We ran r²SCAN on C on O's site in beta-Ga2O3 [C2/m] (on the O site with 3 Ga neighbours at a mean 1.87 Å, net spin 1 μB at charge +5 and 0 μB at charge +4) (remark: it has rearranged away from the named sites; the same atoms are lower as another defect; an unsure charge correction; one charge would lose its carrier to a band; such energies were too low in their lab check) and found that its E_em^vert (e⁻ capture, initial q = +5) is 1.23 eV.
We ran PBEsol + Boltzmann transport with a constant relaxation time on Ta5Ni4P4 [I4/m, no. 87] (r2SCAN structure) (remark: the same calculation in r2SCAN missed its lab check on Hall coefficients for a constant mean free path) and found that its ordinary R_H at 295 K (H ∥ a, low-field limit, negative if electron-like) is 1.12 ×10⁻¹⁰ m³/C, its ordinary Hall coefficient R_0 in the low-field limit (T = 295 K, H ∥ c, negative for electrons) is -0.176 ×10⁻¹⁰ m³/C and its ordinary Hall coefficient R_0 in the weak-field limit at 295 K, averaged over directions (negative for electron-like carriers) is 0.687 ×10⁻¹⁰ m³/C.
When the dissociation of adsorbed C2H6 into adsorbed C2H5 and H on Ru(0001) is calculated with optB88-vdW//rev-vdW-DF2 (remark: not checked against measurements), the reaction energy with each species adsorbed separately is -0.13 eV.
We ran LAK on r2SCAN geometries on an O atom (neighbours Zn at 1.96 Å (which has 4 O), Zn at 2.01 Å (4 O), In at 2.09 Å (4 O), In at 2.35 Å (5 O); 2.66 Å from the defect) at an O vacancy (charge +1; the missing O was bonded to 2 In and 2 Zn; nearest metals In at 2.0 Å, Zn at 2.1 Å, In at 2.2 Å, Zn at 2.9 Å and Zn at 3.5 Å) in amorphous oxide of In and Zn in the atomic ratio 1:2 (remark: a learned potential made the glass; it may ionize in a larger cell; this form is never the stable one in HSE06) and found that its N_s↑ − N_s↓ in the atom's PAW sphere is 0.006 electrons and its α minus β p-electron population in the atom's PAW sphere is 0.042 electrons.